Simulation summary

OC(O)C(O)O adsorbed on Cu(111)
functional: rev-vdW-DF2
minimum adsorbate–surface O–Cu distance: 2.04 angstrom
maximum O-C bond length within the adsorbate: 1.35 angstrom
C-C bond length of the adsorbed species: 1.54 angstrom